Calculations on a (010)-oriented orthorhombic BeZnTe2 surface in Pna2_1 (film thickness 12.4 Å) with PBEsol+U (remark: doubtful: it includes the strain energy of another functional's geometry) yield a surface energy of 0.4 J/m2.
With mBEEF, we obtain for the point defect In(Sn) in cubic ordered Mg2Si0.25Sn0.75 in Pm-3m (1 out of 6) (remark: doubtful: it includes the strain energy of another functional's geometry) a substitution energy of 0.6 eV.